Formula & Case & Theory & Remark & Result \\
\hline
RhCp(CO)2 adsorbed on Rh(211) & - & optB88-vdW//rev-vdW-DF2 & the same calculation in rev-vdW-DF2 missed its lab check; a bond is so stretched that an adsorbate may be little more than its pieces & adsorption energy (negative if bound) -4.64 eV; formation energy (against Rh(s), CH4(g), H2O(g) and H2(g)) 5.33 eV \\
Mo(NMe2)4 adsorbed on β-Si3N4(0001) with 6.0 F and 6.0 NH per nm² & molecular adsorption, coverage 0.67 nm⁻² & HSE06-D3//r2SCAN+rVV10 & not checked against measurements & adsorption energy (negative if bound) -0.66 eV \\
H2O adsorbed on bare zinc-blende ZnS(110) & molecular adsorption, coverage 0.82 nm⁻² & HSE06-D3//r2SCAN+rVV10 & the same calculation in r2SCAN+rVV10 missed its lab check & adsorption energy (negative if bound) -0.92 eV \\
Ru(C6H6)(chd) adsorbed on Ru(0001) precovered with 3.8 NH per nm² & 1.59 nm² cell, chd: 1,3-cyclohexadiene & r2SCAN+rVV10//rev-vdW-DF2 & the same calculation in rev-vdW-DF2 missed its lab check on clean surfaces & adsorption energy (negative if bound) -1.49 eV; change in adsorption energy from the clean surface (positive if weaker) 0.66 eV \\
MeNH2 adsorbed on amorphous SiO2 with 4.1 OH per nm² & molecular adsorption, coverage 0.69 nm⁻² & r2SCAN+rVV10 & this method missed its lab check; one small patch, and a learned potential made the glass; the surface is metastable, as it has a lower form & adsorption energy (negative if bound) -1.00 eV \\
AlMe2Cl adsorbed on AlN(0001), with NH2 on three in four of the top Al atoms and NH3 on the rest & molecular adsorption, coverage 1.00 nm⁻² & ωB97M-V//r2SCAN+rVV10 & not checked against measurements; the slab has an unscreened polarization field; counts from the monomer, though the vapour can be largely dimers & adsorption energy (negative if bound) -1.42 eV \\
AsH₃ adsorbed on clean Ge(100)-(2×2), primitive cell, buckled dimers & molecular adsorption, coverage 0.78 nm⁻² & ωB97M-V//r2SCAN+rVV10 & the same calculation in r2SCAN+rVV10 missed its lab check; at best metastable, as a reacted form is lower in r2SCAN+rVV10 & adsorption energy (negative if bound) -0.83 eV \\
HCl on TiN(111) covered by a full layer of O at the positions the next N atoms would take & molecular adsorption, coverage 1.08 nm⁻² & vdW-DF2 & not checked against measurements; an idealized termination & adsorption energy (negative if bound) -0.19 eV \\
NbCl5 adsorbed on fluorinated α-Al2O3(0001), with 15.3 bridging F per nm² & coverage 0.73 per nm², intact & r2SCAN+rVV10 & not checked against measurements & adsorption energy (negative if bound) -0.39 eV \\
Ir(EtCp)(CO)2 adsorbed on Ir(111) & - & optB88-vdW//rev-vdW-DF2 & the same calculation in rev-vdW-DF2 missed its lab check & adsorption energy (negative if bound) -3.58 eV; formation energy (against Ir(s), CH4(g), H2O(g) and H2(g)) 7.62 eV \\
NH₃ adsorbed on F-terminated Si(100)-(2×1) with one F per dimer atom & molecular adsorption, coverage 0.85 nm⁻² & RPA@PBEsol//r2SCAN+rVV10 & not checked against measurements & adsorption energy (negative if bound) -0.45 eV \\
BF3 adsorbed on hydroxylated monoclinic HfO2(-111), with 2.3 terminal OH and 2.3 bridging OH per nm² & coverage 0.76 per nm², intact & RPBE-D3//r2SCAN+rVV10 & not checked against measurements & adsorption energy (negative if bound) -1.33 eV \\
adsorbed Al(acac)(CH₃)₂ on molybdenum (321) & acac: acetylacetonate & RPBE//rev-vdW-DF2 & the same calculation in rev-vdW-DF2 missed its lab check; some starts fell apart, so it may be short-lived & adsorption energy (negative if bound) -1.46 eV; formation energy (against Al(s), CH4(g), H2O(g) and H2(g)) 4.34 eV \\
HfI4 adsorbed on W(110), with half a layer of O in threefold hollows (2×1) & coverage 0.88 per nm², intact & r2SCAN+rVV10 & not checked against measurements & adsorption energy (negative if bound) -3.46 eV \\
acetone adsorbed on bare monoclinic WO3(001) & molecular adsorption, coverage 0.92 nm⁻² & RPBE-D3//r2SCAN+rVV10 & - & adsorption energy (negative if bound) -0.89 eV \\
NbBr₃/NbSi₂(10-12) (Si-terminated) & - & r2SCAN+rVV10//rev-vdW-DF2 & the same calculation in rev-vdW-DF2 missed its lab check; the surface itself rearranges & adsorption energy (negative if bound) -4.65 eV; formation energy (against Nb(s), HBr(g) and H2(g)) -5.43 eV \\
Al(CH3CH(CH2)CH3)2(Me-amd) adsorbed on Al/Sc-terminated Al3Sc(111) & Me-amd: N,N'-dimethylacetamidinate & optB88-vdW//rev-vdW-DF2 & the same calculation in rev-vdW-DF2 missed its lab check & adsorption energy (negative if bound) -1.71 eV; formation energy (against Al(s), CH4(g), NH3(g) and H2(g)) 6.39 eV \\
adsorbed HfCl₄ on clean GaP(110) & molecular adsorption, coverage 0.80 nm⁻² & HSE06-D3//r2SCAN+rVV10 & the same calculation in r2SCAN+rVV10 missed its lab check & adsorption energy (negative if bound) -1.81 eV \\
PH3 adsorbed on bare bixbyite In2O3(111) & coverage 0.56 per nm², intact & rev-vdW-DF2//r2SCAN+rVV10 & not checked against measurements; electrons probably enter the slab's conduction band, so it's sensitive to the cell and method; a lower structure may have been missed; a bond of the surface opens & adsorption energy (negative if bound) -1.25 eV \\
SiF₃I/CoSi₂(111) (Si-terminated) & - & rev-vdW-DF2 & this method missed its lab check & adsorption energy (negative if bound) -0.33 eV; formation energy (against HF(g), SiH4(g), HI(g) and H2(g)) -4.75 eV \\
AlClI₂ adsorbate on the Al/Ir-terminated IrAl(110) facet & - & rev-vdW-DF2 & this method missed its lab check & adsorption energy (negative if bound) -3.21 eV; formation energy (against Al(s), HCl(g), HI(g) and H2(g)) -6.02 eV \\
substrate-free MoS₂ monolayer with sulfur vacancies on 1/16 of its top-face S sites and adsorbed TiCl₄ & molecular adsorption, coverage 0.72 nm⁻² & rev-vdW-DF2//r2SCAN+rVV10 & not checked against measurements & adsorption energy (negative if bound) -0.45 eV \\
CF₂ on hydroxylated h-La₂O₃(0001) (10.0 OH/nm²) & molecular adsorption, coverage 0.83 nm⁻² & HSE06-D3//r2SCAN+rVV10 & not checked against measurements; one of several forms of this termination; the surface is metastable, as it has a lower form; at best metastable, as a reacted form is lower in r2SCAN+rVV10; a bond of the surface opens & adsorption energy (negative if bound) -1.78 eV \\
aniline on the clean Al(111) surface & molecular adsorption, coverage 0.91 nm⁻² & r2SCAN+rVV10 & this method missed its lab check & adsorption energy (negative if bound) -0.91 eV \\
AlBr₂Cl/Al₃Ta(110) (Al-terminated) & - & r2SCAN+rVV10//rev-vdW-DF2 & the same calculation in rev-vdW-DF2 missed its lab check & adsorption energy (negative if bound) -2.52 eV; formation energy (against Al(s), HBr(g), HCl(g) and H2(g)) -5.64 eV \\
EtSH adsorbed on bare anatase TiO2(101) & coverage 0.86 per nm², intact & ωB97M-V//r2SCAN+rVV10 & not checked against measurements & adsorption energy (negative if bound) -1.00 eV \\
PH₃ adsorbed on Ni-terminated δ-Ni₂Si(100) (axes b < a < c) & - & optB88-vdW//rev-vdW-DF2 & the same calculation in rev-vdW-DF2 missed its lab check & adsorption energy (negative if bound) -1.51 eV \\
SiH₂Cl₂(ads) on C54-TiSi₂(111) (Si-term., 10.3 Cl/nm² preadsorbed) & 1.36 nm² of surface per periodic cell & RPBE//rev-vdW-DF2 & the same calculation in rev-vdW-DF2 missed its lab check on clean surfaces; the surface itself rearranges; the layer rearranges into a lower form than its reference; an adsorbed state may be short-lived; the layer has a lower arrangement that the search missed; may include a further rebuilding of the surface & adsorption energy (negative if bound) 0.17 eV \\
CH₃OH adsorbate on the Al/Rh-terminated RhAl(110) facet & - & rev-vdW-DF2 & this method missed its lab check & adsorption energy (negative if bound) -0.70 eV; formation energy (against CH4(g), H2O(g) and H2(g)) 0.47 eV \\
BCl3 adsorbed on diamond(100)-(2×1), with one H on each dimer atom & coverage 0.99 per nm², intact & ωB97M-V//r2SCAN+rVV10 & not checked against measurements & adsorption energy (negative if bound) -0.40 eV \\
H2S adsorbed on fluorinated MgO(111), with 13.1 bridging F per nm² & molecular adsorption, coverage 1.09 nm⁻² & rev-vdW-DF2//r2SCAN+rVV10 & not checked against measurements & adsorption energy (negative if bound) -0.12 eV \\
HBr adsorbed on the bare (111) facet of Ni & molecular adsorption, coverage 1.20 nm⁻² & vdW-DF2 & the same calculation in r2SCAN+rVV10 missed its lab check; at best metastable, as a reacted form is lower in r2SCAN+rVV10 & adsorption energy (negative if bound) -0.23 eV \\